Calculated properties

PdSe (palladium(II) selenide) in P6$_3$/mmc, hexagonal by r²SCAN → lattice constant a 3.832 Å, lattice constant c 5.794 Å, density 8.357 g/cm³, mean distance to the nearest neighbour 2.644 Å, shortest distance between two atoms 2.644 Å; vs lab value: PdSe (P42/m): density 7.8 g/cm³
Pd1 S1 Se1 in Pca2$_1$, orthorhombic by PBEsol → lattice constant a 5.753 Å, lattice constant b 5.684 Å, lattice constant c 7.072 Å, density 6.245 g/cm³, mean distance to the nearest neighbour 2.278 Å, shortest distance between two atoms 2.246 Å
Re1 S4 W1 in Pm, monoclinic by PBE+D3(BJ) → lattice constant a 5.454 Å, lattice constant b 3.129 Å, lattice constant c 6.296 Å, density 8.040 g/cm³, mean distance to the nearest neighbour 2.391 Å, β of the conventional cell 106.7 °